Computed values

formula & space group & system & functional & remark & result & measured \\
\hline
ordered Ga0.75In0.25As & P3m1, no. 156 & - & PBEsol & - & theoretical VBM–CBM gap 0.00 eV & Ga0.75In0.25As (alloy, F-43m): band gap 1.18 eV (film, strained on GaAs, optical measurement) \\
Bi3Te2Se & P3m1, no. 156 & -0.8% biaxial strain in the (0001) plane & PBE+D3(BJ) & - & strain energy Es 0.887 meV per atom; mean in-plane stress σ∥ (positive = tensile) -0.550 GPa & - \\
ordered Ge0.5Si0.5O2 & Cmmm, no. 65 & +1.5% uniaxial strain along [100] & PBE & - & longest O–neighbour distance in the first coordination sphere 1.964 angstrom; average transverse strain -0.161 % & - \\
Rb2SeCl3I3 & R3m, no. 160 & - & PBE+D3(BJ) & - & directionally averaged hole effective mass (harmonic mean) 1.075 m0 & - \\
Sn2SbVO6 & Pmm2, no. 25 & - & PBEsol & - & volume 14.1 Å^3/atom & - \\
CuInTe2 & R-3m & - & PET-OMat-S (machine-learned potential) & - & enthalpy of formation -0.13 eV atom⁻¹ & CuInTe2 (I-42d): formation enthalpy -107.1 kJ/mol \\
NiCo2B & Pnma, no. 62 & +1.5% biaxial strain in the (001) plane & PBEsol & - & magnetization M 0.62 μB per atom & - \\
HfVS4 & P-3m1, no. 164 & - & PBE & - & magnetization M 0.17 μB per atom & - \\
ScCrH2 & Pmmm, no. 47 & +2% uniaxial strain along [001] & PBEsol & without LO-TO splitting & highest optical phonon frequency at Γ 1447 cm-1 & - \\
WSO6 & P4/mmm, no. 123 & - & PBE & - & DOS near EF (about ±0.2 eV) 0.582 states/eV per atom & - \\
cubic zirconium oxide sulfide & - & - & PBEsol & - & bulk modulus 144 GPa & - \\
Si2CGe & R3m, no. 160 & - & revPBE & - & theoretical VBM–CBM gap 0.00 eV & - \\